Simulation summary

triclinic Hf2ZrSnO8 (P1) / r2SCAN / effective mass of electrons 1.36 m_0
SiGe7 (Cmm2), neutral Si-on-Ge antisite (site 2 of 4), under -1% of biaxial strain in the (110) plane, 32-atom cell / HSE06 / calculated largest spacing between adjacent energy levels near the Fermi level 0.765 eV / calculated occupied-unoccupied gap 0.765 eV
orthorhombic GaAl2P3 (Imm2), As atom occupying a P lattice site (AsP) (next to 2 Al and 2 Ga), 1-in-15 replacement / PET-OMAD-S (machine-learned potential) / substitution energy 0.3 eV
hexagonal WHfS2Te2 (P-6m2), neutral S monovacancy (VS), 24-atom supercell, referenced to the pure elements / PET-MAD-S 1.6 (machine-learned potential) (remark: doubtful: it includes the strain energy of another functional's geometry) / formation energy 3.1 eV